Computed values

Calculations on triclinic MnFeCo₃Ni₂Pd (P1̄) with HSE (remark: doubtful: it includes the strain energy of another functional's geometry) yield an alloy formation enthalpy from the C2/m parent compounds MnFeCo₃Ni₃ and MnFeCo₃Pd₃ of 15.91 meV/atom.